DFT results

[r2SCAN] Ni2ScSi (P63/mmc): reflectance (450 nm) = 44 %, reflectance (550 nm) = 40 %, reflectance (633 nm) = 41 %, reflectance (650 nm) = 41 %
[r2SCAN] CrMg2B6 (Pbam): largest spin moment within a sphere = 2.11 μB, best other order less best altermagnet = -120 meV per magnetic atom
[r2SCAN] LaCa3B24 (Cmmm): electrons per atom (filled shells, La 5d) = 1.6, band centre from the Fermi level (filled shells, La 5d) = -5.01 eV, electrons per atom (filled shells, La 4f) = 0.2, band centre from the Fermi level (filled shells, La 4f) = -3.15 eV, electrons per atom (filled shells, B 2p) = 2.5, band centre from the Fermi level (filled shells, B 2p) = -5.34 eV
[r2SCAN] YCuAg (P21/c): mean Bader basin volume (Y) = 16.4 Å³, mean Bader basin volume (Cu) = 18.8 Å³, mean Bader basin volume (Ag) = 23.7 Å³
[r2SCAN] Pd12La3Ca (P4/mmm): interband ε2 (3 eV) = 17, interband ε2 (5 eV) = 11
[r2SCAN] WPt3 (I4/mmm): resistivity times mean free path along worst axis = 16.3 ×10⁻¹⁶ Ω m²
[r2SCAN] Y6P5Br (C2/m): plasma frequency = 3.85 eV, rms Fermi velocity = 6.96 ×10⁵ m/s, resistivity times mean free path = 23.8 ×10⁻¹⁶ Ω m², lowest plasma frequency = 3.64 eV, highest plasma frequency = 4.03 eV, resistivity times mean free path along best axis = 21.5 ×10⁻¹⁶ Ω m²
[r2SCAN] ZnRu2Ti3 (P4/mmm): elastic constant (C11) = 355 GPa, elastic constant (C12) = 105 GPa, elastic constant (C13) = 127 GPa, elastic constant (C33) = 255 GPa, elastic constant (C44) = 94.6 GPa, elastic constant (C66) = 98.0 GPa